monoclinic HfTi₃Si₃Ge (Pm) was studied in GGA-PBE, where its heat of formation equals -0.7 eV per atom.
Within rSCAN, tetragonal SbCrN (P4/nmm) (remark: doubtful: it includes the strain energy of another functional's geometry) is found to have a heat of formation of 0.6 eV per atom.
Within r²SCAN, monoclinic Ga₄Al₄P₇Sb (Pm) (remark: doubtful: it includes the strain energy of another functional's geometry) is found to have a heat of formation of -0.6 eV per atom.
Within GGA-PBEsol, tetragonal La₂Mn₃AuSi₄ (P-4m2) (remark: doubtful: it includes the strain energy of another functional's geometry) is found to have a heat of formation of -0.5 eV per atom.